First-principles data

We ran r2SCAN on N at the asymmetric 52.2° grain boundary (3 -4 0)/(2 -11 10) (Σ75) in CsCl-type RuAl (lowest arrangement found, 3.0 solute atoms per nm²) (remark: the solute changed the boundary's structure; a lower structure may exist) and found that its closest N-Ru approach is 1.93 angstrom, its mean Bader charge Q_B per N impurity atom is -1.48 e and its mean Voronoi volume of the nitrogen solutes is 9.4 Å³.